DD-PBE0 on HSE06 geometries run on zircon-type HfSiO4, Mn on the Hf site, charge +2, spin 5/2, about Cs symmetry, nucleus: O with 1 Si at 1.66 Å, 1 Mn at 1.85 Å and 1 Hf at 2.21 Å, 1.85 Å from the atom with the most spin finished: ¹⁷O hyperfine coupling (A_xx + A_yy + A_zz)/3 = 1.13 MHz, anisotropic ¹⁷O hyperfine coupling constant b (A∥ = a + 2b) = 3.90 MHz, site spin magnetisation (Voronoi-cell integration) = -0.059 electrons